Relaxed structures from a DFT study of Mn on Zn's site in MgZnO2 (Pmc21)

They can include metastable forms and reference structures, such as a clean host or a free molecule. Learned potentials proposed many of the starting structures, and made any amorphous part.

A periodic cell (Mg16MnO32Zn15, charge +3, atomic moments summing to 1.9 μB), relaxed in r2SCAN:
64
Lattice="-6.5291 5.614 5.1527 -6.5291 5.614 -5.1527 -6.5291 -5.614 5.1527" pbc="T T T"
Mg -6.517 4.571 -2.602
O -4.899 3.748 -1.971
O -8.158 3.76 -1.994
O -9.782 6.505 -1.957
Zn -11.428 3.902 -0.07
Mg -9.733 0.922 -0.023
Mg -6.515 0.965 -0.015
Mg -3.282 0.965 -0.015
Zn -4.9 3.732 0.016
Zn -8.157 3.751 -0.016
Mg -13.058 6.571 0.021
Mg -9.797 6.571 0.021
Zn -11.428 9.349 -0.016
O -8.164 1.863 0.594
O -4.899 1.86 0.61
O -13.054 4.673 0.618
O -9.802 4.672 0.618
O -6.537 4.707 0.583
O -11.427 7.479 0.587
O -13.052 10.323 0.613
O -11.429 1.844 0.854
Zn -14.866 1.954 2.518
Zn -7.991 1.953 2.52
Mg -9.81 -1.041 2.551
Mg -6.545 -0.963 2.553
Mg -3.252 -0.964 2.553
Mn -11.429 1.853 2.584
Zn -4.898 1.861 2.588
Mg -13.124 4.676 2.567
Mg -9.73 4.676 2.566
Mg -6.512 4.667 2.569
Zn -14.681 7.483 2.579
Zn -11.427 7.478 2.567
O -12.846 1.038 3.103
O -10.008 1.041 3.103
O -11.427 3.502 3.075
O -8.168 -1.853 3.158
O -4.899 -1.873 3.151
O -6.543 0.891 3.195
O -14.704 3.748 3.173
O -8.151 3.748 3.173
O -4.898 3.741 3.158
O -16.335 6.548 3.181
O -13.05 6.515 3.171
O -9.803 6.515 3.171
Mg -6.594 -4.692 5.129
Zn -8.17 -1.862 5.136
Mg -13.066 0.962 5.243
Mg -9.789 0.962 5.244
Zn -14.712 3.74 5.164
Zn -8.143 3.74 5.163
Zn -11.426 3.757 5.31
O -8.162 -3.75 5.746
O -9.791 -0.907 5.735
O -14.691 1.863 5.735
O -11.428 1.869 5.71
O -8.164 1.864 5.735
O -13.057 4.69 5.716
O -9.797 4.691 5.717
O -16.334 4.71 5.766
Mg -9.814 -0.947 7.721
Zn -14.702 1.871 7.731
Zn -11.427 1.863 7.723
O -13.048 0.934 8.334

A periodic cell (Mg16MnO32Zn15, charge +1, atomic moments summing to 3.8 μB), relaxed in r2SCAN with forces of up to 0.19 eV/Å left:
64
Lattice="-6.5291 5.614 5.1527 -6.5291 5.614 -5.1527 -6.5291 -5.614 5.1527" pbc="T T T"
Mg -6.537 4.643 -2.59
O -8.163 3.759 -1.99
O -4.898 3.779 -1.988
O -9.8 6.514 -1.958
Mg -9.767 0.933 -0.008
Mg -6.524 0.962 -0.001
Mg -3.275 0.963 -0.003
Zn -8.163 3.747 -0.003
Zn -4.898 3.749 0.002
Zn -11.429 3.758 0.006
Mg -13.051 6.561 0.018
Mg -9.804 6.561 0.017
Zn -11.428 9.352 -0.012
O -8.163 1.862 0.585
O -4.899 1.869 0.596
O -13.05 4.676 0.619
O -9.806 4.675 0.619
O -6.536 4.716 0.581
O -11.427 7.477 0.594
O -13.057 10.31 0.602
O -11.433 1.796 0.733
Mg -9.787 -0.968 2.565
Mg -6.525 -0.966 2.579
Mg -3.271 -0.966 2.58
Mn -11.43 1.819 2.585
Zn -14.767 1.901 2.558
Zn -8.09 1.9 2.561
Zn -4.899 1.868 2.585
Mg -13.063 4.662 2.592
Mg -9.789 4.661 2.592
Mg -6.525 4.668 2.561
Zn -14.686 7.485 2.579
Zn -11.427 7.499 2.581
O -13.048 0.979 3.109
O -9.804 0.978 3.116
O -8.161 -1.856 3.162
O -4.898 -1.893 3.186
O -6.524 0.9 3.195
O -11.426 3.7 3.166
O -14.698 3.762 3.165
O -8.154 3.762 3.164
O -4.897 3.758 3.151
O -16.334 6.541 3.182
O -13.055 6.531 3.181
O -9.8 6.531 3.179
Mg -6.564 -4.682 5.143
Zn -8.164 -1.866 5.149
Mg -9.774 0.966 5.15
Mg -13.081 0.965 5.151
Zn -14.698 3.745 5.156
Zn -8.159 3.744 5.155
Zn -11.427 3.767 5.18
O -8.166 -3.751 5.736
O -9.79 -0.897 5.735
O -14.698 1.859 5.736
O -11.428 1.854 5.683
O -8.157 1.86 5.738
O -16.328 4.697 5.756
O -13.059 4.699 5.756
O -9.796 4.7 5.756
Mg -9.799 -0.946 7.715
Zn -14.698 1.871 7.73
Zn -11.427 1.855 7.691
O -13.05 0.926 8.333

A periodic cell (Mg16MnO32Zn15, charge -1), relaxed in r2SCAN with forces of up to 0.10 eV/Å left:
64
Lattice="-6.5291 5.614 5.1527 -6.5291 5.614 -5.1527 -6.5291 -5.614 5.1527" pbc="T T T"
Mg -6.521 4.622 -2.59
O -8.158 3.75 -2
O -4.897 3.732 -1.991
O -9.779 6.511 -1.977
Mg -13.055 0.948 0.013
Mg -9.798 0.949 0.012
Mg -6.53 0.949 -0.005
Mg -3.263 0.949 -0.005
Zn -11.426 3.745 0.003
Zn -8.16 3.742 -0.007
Zn -4.896 3.739 0.004
Mg -9.793 6.559 -0.005
Zn -11.425 9.353 -0.009
O -8.167 1.853 0.584
O -4.896 1.85 0.581
O -13.059 4.693 0.602
O -9.793 4.692 0.601
O -6.53 4.694 0.607
O -11.425 7.467 0.571
O -13.057 10.308 0.602
O -11.426 1.849 0.722
Mg -9.8 -0.995 2.562
Mg -6.527 -0.971 2.571
Mg -3.266 -0.972 2.57
Zn -14.698 1.859 2.566
Mn -11.421 1.86 2.638
Zn -8.153 1.858 2.566
Zn -4.896 1.852 2.571
Mg -16.323 4.646 2.582
Mg -6.529 4.647 2.581
Mg -13.072 4.662 2.562
Mg -9.78 4.662 2.561
Zn -14.696 7.47 2.574
Zn -11.426 7.462 2.567
O -11.426 3.691 3.113
O -8.163 -1.865 3.152
O -4.896 -1.882 3.166
O -12.979 0.916 3.155
O -9.869 0.911 3.159
O -6.542 0.898 3.176
O -14.683 3.734 3.158
O -8.169 3.733 3.157
O -4.897 3.736 3.155
O -16.336 6.52 3.194
O -13.061 6.515 3.18
O -9.791 6.514 3.179
Zn -8.162 -1.872 5.146
Mg -6.528 0.946 5.147
Mg -13.061 0.937 5.157
Mg -9.789 0.936 5.16
Zn -14.69 3.741 5.152
Zn -8.161 3.741 5.152
Zn -11.426 3.753 5.153
O -8.156 -3.761 5.737
O -14.685 1.849 5.722
O -8.165 1.85 5.723
O -11.425 1.855 5.691
O -13.053 4.693 5.75
O -9.798 4.692 5.749
O -9.791 -0.921 5.761
O -16.323 4.695 5.754
Zn -14.685 1.856 7.725
Zn -11.427 1.855 7.702
O -13.046 0.905 8.347

A periodic cell (Mg16MnO32Zn15, charge -1, atomic moments summing to 4.2 μB), relaxed in r2SCAN with forces of up to 0.18 eV/Å left:
64
Lattice="-6.5291 5.614 5.1527 -6.5291 5.614 -5.1527 -6.5291 -5.614 5.1527" pbc="T T T"
Mg -6.539 4.648 -2.576
O -8.17 3.748 -1.992
O -4.899 3.756 -1.995
O -9.801 6.524 -1.969
Mg -9.793 0.955 -0.018
Mg -6.531 0.96 0.001
Mg -3.266 0.962 -0.001
Zn -11.427 3.754 -0.006
Zn -8.168 3.75 0
Zn -4.899 3.751 -0.003
Mg -9.797 6.575 -0.001
Zn -11.429 9.366 0.002
O -11.426 1.859 0.56
O -8.167 1.861 0.581
O -4.899 1.863 0.582
O -13.059 4.707 0.605
O -9.798 4.708 0.608
O -6.533 4.699 0.607
O -11.428 7.478 0.585
O -13.062 10.319 0.608
Mg -9.787 -0.968 2.575
Mg -6.53 -0.956 2.578
Mg -3.267 -0.956 2.577
Zn -14.703 1.863 2.573
Mn -11.416 1.863 2.599
Zn -8.151 1.864 2.572
Zn -4.898 1.864 2.574
Mg -6.53 4.65 2.575
Mg -13.066 4.67 2.574
Mg -9.791 4.671 2.577
Zn -14.693 7.479 2.575
Zn -11.428 7.479 2.577
O -8.156 -1.867 3.159
O -4.898 -1.863 3.154
O -13.093 0.894 3.191
O -9.756 0.888 3.201
O -6.525 0.91 3.183
O -4.9 3.75 3.162
O -14.689 3.751 3.16
O -11.429 3.795 3.171
O -8.166 3.751 3.158
O -16.324 6.518 3.167
O -13.063 6.533 3.186
O -9.792 6.534 3.184
Mg -6.533 -4.66 5.143
Zn -8.162 -1.865 5.15
Mg -13.068 0.952 5.158
Mg -9.786 0.95 5.169
Mg -6.529 0.961 5.151
Zn -14.691 3.752 5.152
Zn -11.428 3.76 5.16
Zn -8.165 3.752 5.151
O -8.16 -3.753 5.734
O -14.695 1.865 5.735
O -11.428 1.861 5.724
O -8.158 1.866 5.737
O -9.795 -0.918 5.764
O -16.324 4.708 5.757
O -13.063 4.708 5.763
O -9.793 4.71 5.761
Mg -9.796 -0.967 7.73
Zn -14.689 1.863 7.727
Zn -11.43 1.863 7.725
O -13.06 0.903 8.327

A periodic cell (Mg16MnO32Zn15, atomic moments summing to 4.7 μB), relaxed in r2SCAN:
64
Lattice="-6.5291 5.614 5.1527 -6.5291 5.614 -5.1527 -6.5291 -5.614 5.1527" pbc="T T T"
Mg -6.544 4.641 -2.578
O -8.175 3.745 -1.985
O -4.899 3.757 -1.989
O -9.803 6.531 -1.971
Mg -9.788 0.951 -0.021
Mg -6.531 0.959 0
Mg -3.267 0.96 0.001
Zn -8.167 3.745 0.002
Zn -4.899 3.746 0
Zn -11.427 3.753 -0.014
Mg -9.798 6.574 -0.001
Zn -11.428 9.361 0.004
O -11.427 1.859 0.533
O -8.166 1.861 0.588
O -4.899 1.864 0.587
O -13.057 4.7 0.602
O -9.798 4.701 0.602
O -6.533 4.687 0.608
O -11.428 7.479 0.591
O -13.061 10.312 0.602
Mg -9.782 -0.974 2.574
Mg -6.53 -0.952 2.575
Mg -3.267 -0.952 2.575
Zn -14.703 1.867 2.578
Mn -11.427 1.868 2.587
Zn -8.151 1.867 2.578
Zn -4.898 1.868 2.576
Mg -13.069 4.681 2.576
Mg -9.787 4.682 2.575
Mg -6.53 4.651 2.577
Zn -14.696 7.483 2.576
Zn -11.427 7.486 2.58
O -8.151 -1.869 3.168
O -4.899 -1.863 3.151
O -13.11 0.883 3.201
O -9.744 0.883 3.201
O -6.522 0.918 3.181
O -4.899 3.749 3.167
O -14.689 3.752 3.163
O -11.428 3.817 3.176
O -8.166 3.752 3.162
O -16.325 6.526 3.163
O -13.064 6.548 3.182
O -9.791 6.548 3.183
Mg -6.538 -4.664 5.132
Zn -8.159 -1.869 5.155
Mg -13.073 0.947 5.168
Mg -9.782 0.946 5.168
Mg -6.528 0.96 5.152
Zn -14.69 3.747 5.153
Zn -8.165 3.747 5.153
Zn -11.428 3.756 5.161
O -8.161 -3.754 5.741
O -14.698 1.866 5.742
O -11.427 1.859 5.722
O -8.157 1.866 5.742
O -9.793 -0.927 5.76
O -16.323 4.698 5.754
O -13.063 4.702 5.758
O -9.792 4.702 5.757
Mg -9.797 -0.964 7.729
Zn -14.689 1.869 7.729
Zn -11.427 1.867 7.72
O -13.059 0.912 8.316

A periodic cell (Mg16MnO32Zn15, charge +2, atomic moments summing to 2.9 μB), relaxed in r2SCAN with forces of up to 0.13 eV/Å left:
64
Lattice="-6.5291 5.614 5.1527 -6.5291 5.614 -5.1527 -6.5291 -5.614 5.1527" pbc="T T T"
Mg -6.512 4.593 -2.595
O -4.898 3.732 -1.975
O -8.159 3.759 -1.997
O -9.771 6.519 -1.974
Mg -9.767 0.936 -0.003
Mg -6.527 0.967 -0.005
Mg -3.27 0.966 -0.005
Zn -4.9 3.733 0.011
Zn -11.43 3.831 -0.019
Zn -8.159 3.751 -0.012
Mg -9.792 6.573 0.003
Zn -11.428 9.347 -0.009
O -8.176 1.864 0.596
O -4.898 1.857 0.601
O -13.062 4.69 0.602
O -9.796 4.689 0.6
O -6.534 4.697 0.6
O -11.427 7.47 0.582
O -13.054 10.315 0.604
O -11.428 1.878 0.831
Zn -14.768 1.914 2.546
Zn -8.086 1.913 2.544
Mg -9.813 -1.022 2.557
Mg -6.534 -0.963 2.566
Mg -3.264 -0.964 2.565
Mn -11.425 1.896 2.632
Zn -4.897 1.864 2.579
Mg -13.1 4.697 2.558
Mg -9.755 4.697 2.557
Mg -6.524 4.655 2.581
Zn -14.695 7.485 2.574
Zn -11.427 7.475 2.569
O -12.877 0.944 3.123
O -9.973 0.941 3.123
O -11.428 3.677 3.071
O -8.167 -1.855 3.157
O -4.899 -1.882 3.177
O -6.552 0.906 3.179
O -14.681 3.745 3.168
O -8.174 3.745 3.167
O -4.898 3.74 3.164
O -16.342 6.541 3.19
O -13.063 6.538 3.177
O -9.79 6.537 3.178
Mg -6.561 -4.678 5.149
Zn -8.169 -1.864 5.141
Mg -13.058 0.942 5.195
Mg -9.797 0.94 5.196
Mg -6.535 0.96 5.156
Zn -14.696 3.746 5.16
Zn -8.159 3.746 5.159
Zn -11.428 3.772 5.218
O -8.15 -3.751 5.749
O -14.679 1.858 5.725
O -11.428 1.876 5.692
O -8.177 1.859 5.726
O -13.053 4.697 5.735
O -9.802 4.695 5.734
O -9.793 -0.918 5.754
O -16.33 4.701 5.756
Mg -9.802 -0.959 7.735
Zn -14.689 1.871 7.726
Zn -11.428 1.863 7.707
O -13.043 0.927 8.342

A periodic cell (Mg16MnO32Zn15, charge +2, atomic moments summing to 2.9 μB), relaxed in r2SCAN:
64
Lattice="-6.5291 5.614 5.1527 -6.5291 5.614 -5.1527 -6.5291 -5.614 5.1527" pbc="T T T"
Mg -6.502 4.54 -2.629
Mg -9.783 4.65 -2.563
O -8.152 3.744 -1.994
O -4.891 3.707 -1.961
O -9.767 6.522 -1.968
Mg -6.524 0.944 -0.01
Mg -3.258 0.945 -0.009
Zn -8.135 3.733 -0.009
Zn -4.887 3.71 0.028
Mg -13.058 6.572 0.004
Mg -9.781 6.573 0.006
Zn -11.422 9.306 -0.034
Mg -13.056 0.929 0.135
Mg -9.78 0.926 0.134
Zn -11.419 3.773 0.098
O -4.891 1.829 0.593
O -8.145 1.857 0.589
O -13.075 4.687 0.57
O -9.765 4.689 0.572
O -6.51 4.705 0.612
O -11.42 7.447 0.596
O -13.047 10.261 0.579
O -11.415 1.87 0.926
Mg -9.805 -1.083 2.521
Zn -14.758 1.907 2.537
Zn -8.089 1.899 2.538
Mg -13.106 4.689 2.522
Mg -9.742 4.686 2.523
Mg -6.53 -0.965 2.596
Zn -4.893 1.852 2.57
Mg -16.324 4.655 2.601
Mg -6.521 4.653 2.598
Zn -11.419 7.448 2.581
Zn -14.695 7.476 2.583
Mn -11.409 1.885 2.874
O -12.961 0.884 3.011
O -9.873 0.863 3.016
O -11.428 3.743 3.013
O -4.894 3.729 3.146
O -8.157 -1.882 3.157
O -4.89 -1.88 3.21
O -6.544 0.91 3.184
O -14.673 3.74 3.167
O -8.172 3.735 3.165
O -13.067 6.52 3.172
O -9.774 6.515 3.174
O -16.333 6.534 3.263
O -11.411 1.887 4.86
Zn -8.179 -1.881 5.14
Mg -13.093 0.894 5.067
Mg -9.733 0.888 5.07
Zn -11.423 3.843 5.137
Zn -14.673 3.725 5.155
Zn -8.166 3.728 5.153
O -8.164 -3.757 5.741
O -14.641 1.835 5.735
O -8.192 1.841 5.736
O -16.322 4.644 5.729
O -9.798 -0.912 5.771
O -13.041 4.676 5.764
O -9.801 4.676 5.759
Zn -14.675 1.851 7.736
Zn -11.419 1.862 8.097
O -13.034 0.916 8.415

A periodic cell (Mg40MnO80Zn39, charge +3, atomic moments summing to 1.9 μB), relaxed in r2SCAN with forces of up to 0.12 eV/Å left:
160
Lattice="13.0582 0 0 6.5291 5.614 -10.3053 6.5291 11.228 5.1527" pbc="T T T"
O 8.161 7.448 -9.411
Zn 11.613 7.579 -7.767
Zn 17.763 7.576 -7.767
Mg 6.535 4.557 -7.738
Mg 9.786 4.556 -7.737
Mg 13.064 4.635 -7.728
Mg 16.314 4.636 -7.727
Mn 8.16 7.468 -7.679
Zn 14.686 7.482 -7.712
Mg 9.863 10.305 -7.718
Mg 13.081 10.305 -7.71
Mg 16.298 10.304 -7.708
Mg 19.517 10.305 -7.717
O 6.744 6.643 -7.168
O 9.579 6.645 -7.168
O 21.22 9.125 -7.209
O 13.05 6.507 -7.097
O 16.324 6.509 -7.097
O 11.436 9.369 -7.115
O 14.689 9.354 -7.128
O 17.944 9.367 -7.115
O 19.595 12.133 -7.105
O 22.838 12.133 -7.105
O 13.059 12.161 -7.111
O 16.315 12.163 -7.112
Zn 14.686 3.738 -5.159
Zn 14.689 14.963 -5.172
Zn 24.476 14.972 -5.15
Zn 4.877 3.726 -5.126
Zn 8.16 3.718 -5.117
Zn 11.441 3.723 -5.123
Mg 13.072 6.554 -5.117
Mg 16.304 6.555 -5.117
Zn 11.465 9.369 -5.11
Zn 14.689 9.363 -5.131
Zn 17.918 9.368 -5.11
Mg 13.069 12.199 -5.137
Mg 16.313 12.198 -5.137
Mg 19.579 12.214 -5.131
Mg 22.861 12.215 -5.131
Zn 17.958 14.971 -5.148
Zn 21.218 14.976 -5.135
Mg 6.519 6.57 -5.016
Mg 9.804 6.569 -5.015
Zn 8.167 9.378 -4.911
O 6.524 4.695 -4.56
O 9.796 4.695 -4.559
O 8.162 7.478 -4.577
O 11.436 7.477 -4.573
O 14.688 7.482 -4.552
O 17.943 7.475 -4.576
O 9.804 10.316 -4.565
O 19.582 10.313 -4.567
O 21.22 13.093 -4.554
O 13.062 4.685 -4.537
O 16.313 4.684 -4.538
O 13.066 10.326 -4.53
O 16.315 10.324 -4.531
O 11.438 13.104 -4.546
O 14.691 13.111 -4.537
O 17.943 13.103 -4.544
O 13.068 15.939 -4.519
O 16.309 15.941 -4.518
O 19.577 15.931 -4.539
O 22.858 15.931 -4.538
Zn 14.69 1.846 -2.617
Zn 4.898 1.856 -2.574
Zn 8.162 1.853 -2.56
Zn 11.431 1.853 -2.573
Mg 6.525 4.63 -2.572
Mg 9.797 4.629 -2.57
Mg 13.058 4.641 -2.58
Mg 16.321 4.642 -2.58
Zn 11.454 7.481 -2.553
Zn 14.687 7.486 -2.559
Zn 17.927 7.48 -2.556
Mg 9.817 10.285 -2.557
Mg 13.068 10.278 -2.552
Mg 16.313 10.278 -2.553
Mg 19.566 10.284 -2.558
Zn 11.434 13.098 -2.559
Zn 14.692 13.075 -2.553
Zn 17.956 13.096 -2.557
Zn 21.225 13.096 -2.567
Zn 8.163 7.468 -2.514
O 4.888 3.739 -1.977
O 8.161 3.742 -1.981
O 11.435 3.737 -1.978
O 14.69 3.716 -1.953
O 6.518 6.516 -2.002
O 9.805 6.514 -2
O 13.065 6.503 -1.958
O 16.313 6.505 -1.96
O 8.163 9.372 -2.035
O 11.433 9.357 -1.99
O 14.69 9.359 -1.973
O 17.949 9.357 -1.992
O 9.801 12.152 -1.976
O 13.057 12.152 -1.952
O 16.328 12.153 -1.953
O 19.588 12.151 -1.976
O 11.425 15.001 -1.963
O 14.689 14.983 -1.954
O 17.954 14.999 -1.962
O 21.218 14.976 -1.982
Mg 3.329 0.918 -0.007
Mg 6.546 0.946 -0.005
Mg 9.775 0.947 -0.005
Mg 12.994 0.917 -0.006
Zn 4.923 3.758 -0.012
Zn 8.166 3.75 0.007
Zn 11.405 3.755 -0.013
Zn 14.692 3.915 -0.045
Mg 6.531 6.568 -0.01
Mg 9.794 6.567 -0.008
Mg 13.051 6.584 0.012
Mg 16.33 6.587 0.011
Zn 8.166 9.365 -0.015
Zn 11.433 9.353 0.009
Zn 14.692 9.352 0.017
Zn 17.953 9.352 0.008
Mg 9.798 12.18 -0.008
Mg 13.06 12.17 0.02
Mg 16.324 12.17 0.02
Mg 19.587 12.177 -0.009
O 4.895 1.864 0.617
O 8.161 1.867 0.614
O 11.428 1.861 0.618
O 3.265 4.68 0.637
O 6.529 4.696 0.621
O 9.801 4.696 0.623
O 13.06 4.678 0.639
O 8.162 7.478 0.566
O 11.419 7.465 0.6
O 14.69 7.457 0.604
O 17.964 7.465 0.599
O 9.795 10.309 0.592
O 13.058 10.298 0.614
O 16.327 10.297 0.614
O 19.592 10.306 0.59
O 11.423 13.079 0.602
O 14.692 13.079 0.607
O 17.962 13.076 0.603
O 21.22 13.083 0.577
Zn 4.901 7.494 2.588
Zn 8.156 7.495 2.563
Zn 11.416 7.495 2.588
Zn 14.687 7.501 2.589
Mg 6.53 10.27 2.562
Mg 9.791 10.272 2.563
Mg 13.059 10.267 2.585
Mg 16.32 10.266 2.584
O 8.161 9.375 3.163
O 11.417 9.373 3.176
O 14.69 9.367 3.183
O 17.961 9.372 3.174
O 9.774 12.15 3.213
O 13.05 12.142 3.189
O 16.333 12.142 3.189
O 19.609 12.147 3.215

A periodic cell (Mg40MnO80Zn39, charge +1, atomic moments summing to 3.8 μB), relaxed in r2SCAN with forces of up to 0.12 eV/Å left:
160
Lattice="13.0582 0 0 6.5291 5.614 -10.3053 6.5291 11.228 5.1527" pbc="T T T"
Mg 6.519 4.627 -7.731
Mg 9.805 4.631 -7.73
Mg 13.065 4.65 -7.736
Mg 16.317 4.65 -7.736
Mn 8.159 7.456 -7.699
Zn 11.49 7.506 -7.735
Zn 14.691 7.49 -7.728
Zn 17.893 7.505 -7.736
Mg 9.809 10.289 -7.713
Mg 13.064 10.287 -7.728
Mg 16.314 10.286 -7.728
Mg 19.569 10.288 -7.713
O 6.542 6.561 -7.173
O 9.783 6.564 -7.169
O 21.219 9.342 -7.158
O 13.066 6.519 -7.116
O 16.317 6.52 -7.116
O 11.432 9.369 -7.14
O 14.689 9.367 -7.139
O 17.947 9.369 -7.139
O 13.055 12.152 -7.121
O 16.313 12.152 -7.122
O 19.579 12.15 -7.121
O 22.848 12.151 -7.121
Zn 14.691 3.742 -5.163
Zn 14.687 14.967 -5.155
Zn 17.954 14.97 -5.155
Zn 21.216 14.974 -5.152
Zn 24.478 14.972 -5.157
Zn 4.878 3.735 -5.144
Zn 8.16 3.742 -5.149
Zn 11.444 3.738 -5.146
Mg 6.503 6.562 -5.139
Mg 9.819 6.564 -5.138
Mg 13.07 6.56 -5.142
Mg 16.308 6.561 -5.141
Zn 8.162 9.383 -5.126
Zn 11.441 9.362 -5.145
Zn 14.688 9.362 -5.144
Zn 17.938 9.362 -5.145
Mg 13.061 12.19 -5.148
Mg 16.318 12.19 -5.148
Mg 19.582 12.196 -5.148
Mg 22.856 12.198 -5.147
O 6.52 4.696 -4.567
O 9.801 4.697 -4.567
O 8.16 7.466 -4.639
O 11.437 7.475 -4.573
O 14.689 7.481 -4.557
O 17.943 7.474 -4.575
O 9.797 10.312 -4.563
O 19.584 10.311 -4.563
O 11.43 13.096 -4.558
O 14.69 13.096 -4.552
O 17.95 13.094 -4.558
O 21.218 13.091 -4.564
O 19.583 15.928 -4.552
O 22.851 15.929 -4.552
O 13.069 4.69 -4.536
O 16.313 4.69 -4.535
O 13.059 10.318 -4.54
O 16.319 10.317 -4.541
O 13.057 15.923 -4.54
O 16.319 15.922 -4.539
Zn 4.895 1.864 -2.566
Zn 8.164 1.869 -2.571
Zn 11.433 1.865 -2.569
Zn 14.693 1.855 -2.602
Mg 13.064 4.645 -2.568
Mg 16.316 4.647 -2.567
Mg 6.524 4.652 -2.588
Mg 9.796 4.651 -2.588
Zn 8.16 7.478 -2.602
Zn 11.437 7.484 -2.573
Zn 14.686 7.487 -2.567
Zn 17.939 7.484 -2.575
Mg 9.801 10.27 -2.582
Mg 13.063 10.278 -2.566
Mg 16.32 10.277 -2.567
Mg 19.583 10.27 -2.582
Zn 11.434 13.095 -2.568
Zn 14.698 13.098 -2.563
Zn 17.962 13.095 -2.568
Zn 21.227 13.09 -2.575
O 4.894 3.749 -1.985
O 11.427 3.749 -1.987
O 8.16 3.756 -1.997
O 6.529 6.531 -2.003
O 9.79 6.53 -2.002
O 13.059 6.516 -1.965
O 16.316 6.518 -1.966
O 8.163 9.358 -2.018
O 11.43 9.364 -1.992
O 14.691 9.365 -1.981
O 17.954 9.363 -1.993
O 9.8 12.14 -1.978
O 19.592 12.139 -1.979
O 13.063 12.152 -1.963
O 16.328 12.151 -1.963
O 11.417 14.983 -1.98
O 14.691 14.996 -1.985
O 17.964 14.983 -1.981
O 21.22 14.974 -1.991
O 14.69 3.72 -1.944
Mg 3.293 0.934 0.015
Mg 13.028 0.933 0.013
Mg 6.536 0.954 -0.006
Mg 9.786 0.955 -0.005
Zn 4.908 3.749 0
Zn 8.162 3.752 -0.004
Zn 11.414 3.75 -0.003
Zn 14.69 3.785 0.015
Mg 6.532 6.574 -0.021
Mg 9.789 6.574 -0.02
Mg 13.055 6.567 0.007
Mg 16.324 6.568 0.007
Zn 8.167 9.361 -0.016
Zn 11.431 9.357 0.003
Zn 14.695 9.354 0.01
Zn 17.958 9.357 0.003
Mg 9.799 12.178 -0.009
Mg 13.061 12.183 0.01
Mg 16.327 12.183 0.01
Mg 19.589 12.178 -0.01
O 4.901 1.863 0.593
O 8.161 1.869 0.59
O 11.422 1.864 0.592
O 3.262 4.682 0.62
O 6.53 4.705 0.602
O 9.793 4.705 0.602
O 13.058 4.682 0.62
O 8.16 7.479 0.574
O 11.421 7.47 0.584
O 14.689 7.465 0.592
O 17.959 7.47 0.584
O 9.794 10.31 0.6
O 13.06 10.308 0.605
O 16.327 10.307 0.605
O 19.594 10.31 0.599
O 11.423 13.084 0.598
O 14.694 13.094 0.591
O 17.965 13.086 0.596
O 21.223 13.085 0.58
O 1.63 1.826 0.767
Zn 4.896 7.489 2.576
Zn 8.153 7.489 2.568
Zn 11.412 7.488 2.575
Zn 14.683 7.489 2.582
Mg 6.531 10.274 2.572
Mg 9.79 10.274 2.574
Mg 13.057 10.271 2.577
Mg 16.322 10.271 2.576
O 8.16 9.371 3.165
O 11.421 9.371 3.163
O 14.689 9.369 3.166
O 17.958 9.372 3.162
O 9.78 12.148 3.21
O 13.057 12.145 3.179
O 16.328 12.145 3.179
O 19.603 12.148 3.209
